formula, symmetry, case, functional, remark, result, lab value
AlGa2B3N6, "Cm, #8", -, r2SCAN, -, shortest nearest-neighbor distance 1.502 Å, -
Si5C3Ge2, "I-4m2, #119", -, PBE+D3(BJ), -, formation enthalpy 0.23 eV per atom, -
c-boron nitride(110) surface, -, 11.5 Å thick, PBE, -, γ_surf 2.78 J/m2, -
fcc La, Fm-3m, "neutral La vacancy, 36-atom cell, from the pure elements", MACE-MPA-0 (machine-learned potential), -, defect formation enthalpy ΔHf 1.38 eV, -
GeSi3C3Sn, "P3m1, #156", "neutral Ge vacancy, -1.5% biaxial strain in the (0001) plane of the ordered structure, 32-atom supercell", PBEsol, doubtful, density of electronic states g(E) within roughly 0.4 eV on either side of the Fermi level 0.109 states/eV per atom, -
W2Te3S, "Cm, #8", "ultrathin sheet, 2-layer stack", r2SCAN, doubtful, electron affinity (EA) 3.79 eV, -
SnGe, "Fmmm, #69", "neutral C interstitial, 36-atom supercell at +3% (001) epitaxial strain", PBE, -, largest atomic shift in the host crystal 0.669 Å, -
BiSbTe3, "R3m, #160", -, PBE+D3(BJ), -, average volume per atom 32.3 Å³/atom, -
HfTa2ZrNbC5(010) surface, "Imm2, #44", 9.0 Å thick, r2SCAN, doubtful: it includes the strain energy of another functional's geometry, γ_surf 1.53 J/m2, -
strontium lanthanum gallate, "I4mm, #107", "neutral O vacancy (next to 2 Ga), 35-site supercell, all Δμ = 0 relative to the elemental phases", PBEsol, -, defect formation enthalpy ΔHf 4.94 eV, -
Li2IrGa, "F-43m, #216", -, LDA, -, density of electronic states g(E) within roughly 0.4 eV on either side of the Fermi level 0.286 states/eV per atom, -
wurtzite cadmium selenide(10-10) surface, "P63mc, #186", 18.7 Å thick, MS2, -, calculated direct band gap 1.277 eV, "bulk CdSe (hexagonal, P63mc): band gap = 1.74 eV"